{"formula": "F₄Mg₁₅NO₁₄Ti₂", "sg": "Pm, no. 6", "xc": "r²SCAN", "width of the transparency window above the lowest plasmon [eV]": 0.21, "width of the energy window where the principal components of Re ε differ in sign [eV]": 0.83, "chroma": 11, "L* colour parameter": 35, "a* (CIE 1976 L*a*b*)": 7, "b* (yellowness/blueness)": 8}
{"formula": "Hf6O", "sg": "P-31c", "case": "(2-1-12) surface", "xc": "r²SCAN", "work function [eV]": 3.98}
{"formula": "Ni₃O₈Zn₂", "sg": "C2/m, no. 12", "xc": "strained cells' levels (r2SCAN, without spin-orbit coupling)", "deformation potential constant E_1 for electrons [eV]": 3.0}
{"formula": "Be₄O₇Sn₂", "sg": "P6₃mc, no. 186", "xc": "r²SCAN", "enthalpy of formation [eV per atom]": -2.41}